| formula | space group | theory | result |
|---|---|---|---|
| SnPdCoSc | #216 | HSE06 | computed energy band gap 0.00 eV |
| YTl4Cl7 | #12 | r²SCAN+rVV10 | effective mass of holes in the b direction 0.95 mₑ; hole effective mass at 27° from [101] 1.9 mₑ; hole effective mass at 24° from [10−1] 4.2 mₑ |
| CoAg3Zn4 | P4/mmm | r²SCAN | average volume of cobalt atoms by Bader partitioning 12.7 Å3; average volume of silver atoms by Bader partitioning 17.6 Å3; average volume of zinc atoms by Bader partitioning 12.9 Å3 |
| Mg2IrSb | P63/mmc | r²SCAN | closest Ir–Sb contact distance 2.63 Å; closest Mg–Ir contact distance 2.77 Å |
| BiSr2BaLi3Sb2 | #38 | r²SCAN+rVV10 shifted to the HSE06 gap | computed absorption edge offset above Eg 0.25 eV; photon energy at which the direct absorption coefficient reaches 10 μm⁻¹ 2.22 eV; direct contribution to the absorption coefficient at 589 nm 6.3 per μm; theoretical maximum power conversion efficiency of a 0.5 μm thick solar cell from direct absorption 25.9 % |
| C7H6N4NiS2 | #14 | r²SCAN+rVV10 | H 1s electron count per atom (filled states) 0.6; normalized first moment of the occupied H 1s projected density of states about the VBM -6.08 eV; S 3p electron count per atom (filled states) 4.3; normalized first moment of the occupied S 3p projected density of states about the VBM -2.48 eV |
| Sn4Pd2Ir2La3 | #71 | r²SCAN | 450 nm reflectance 42 %; 550 nm reflectance 43 %; 633 nm reflectance 45 %; 650 nm reflectance 45 % |
| Mn3Li2Cl8 | #64 | r²SCAN+U | closest Li–Cl contact distance 2.36 Å; closest Mn–Cl contact distance 2.50 Å |
| Y2Rh4Cu2B | I4/mmm | r²SCAN | bulk modulus K 161 GPa |
| WBiY2O8 | #65 | r²SCAN | unscreened plasma frequency 2.45 eV; root-mean-square Fermi velocity 4.46 ×10⁵ m/s; product of resistivity and mean free path 40.2 ×10⁻¹⁶ Ω m²; min. plasma freq. 0.17 eV; highest plasma frequency ωp in any direction 3.56 eV; resistivity–mean free path product along the best axis 19.7 ×10⁻¹⁶ Ω m² |
| Au4KCsP2 | #119 | r²SCAN+rVV10 shifted to the HSE06 gap | computed absorption edge offset above Eg 0.01 eV; photon energy at which the direct absorption coefficient reaches 10 μm⁻¹ 1.67 eV; direct contribution to the absorption coefficient at 589 nm 44 per μm; theoretical maximum power conversion efficiency of a 0.5 μm thick solar cell from direct absorption 32.5 % |
| Cd3MgRb4Cl12 | #229 | r²SCAN+rVV10 shifted to the HSE06 gap | static refractive index n(0) 1.74; electronic part of the relative permittivity (εel) 3.02; index of refraction n for 589 nm light 1.77; Abbe number Vd 36; photon energy at which the direct absorption coefficient reaches 1 μm⁻¹ 4.34 eV; computed absorption edge offset above Eg 0.68 eV |
| Ca2MgP2 | Cmc21 | r²SCAN | elastic tensor component C44 34.7 GPa; elastic tensor component C55 44.1 GPa; elastic tensor component C66 39.6 GPa |
| C32H28F6N8O4Zn | #2 | r²SCAN+rVV10 | elastic tensor component C11 16.7 GPa; elastic tensor component C12 11.5 GPa; elastic tensor component C13 11.5 GPa; elastic tensor component C22 24.1 GPa; elastic tensor component C23 14.4 GPa; elastic tensor component C33 33.1 GPa |
| C2H8Br2CdN4S2 | #62 | r²SCAN+rVV10 | absolute value of the nuclear quadrupole coupling constant of sulfur 34.7 MHz; highest zero-field quadrupole resonance frequency of the S nuclei 17.6 MHz |
| TaCrPtO6 | #102 | r²SCAN+U | mean Bader charge on platinum atoms 1.72 e; mean Bader charge on chromium atoms 1.93 e; mean Bader charge on tantalum atoms 3.05 e; mean Bader charge on oxygen atoms -1.12 e |